Calculated properties

Co(CH₂CHCH₂)* + H* → Co* + CH₃CHCH₂* on Co(0001)
functional: rev-vdW-DF2
Co–C distance in the transition state, breaking bond: 3.40 Å
carbon-hydrogen distance in the activated complex (bond being formed): 1.46 Å
magnitude of the TS imaginary frequency with the slab atoms held fixed: 883 cm-1
q_ads(TS), net Bader charge: -0.47 e
zero-point energy correction to the forward activation energy: -0.02 eV

an extra In atom in hydrogenated amorphous carbon (a-C:H) with 36% H, charge +1, mean over cells' lowest sites
functional: DFT (r2SCAN)
remark: this method missed its lab check; the glass is a bond-switching model
distance from In to its nearest neighbor: 2.61 Å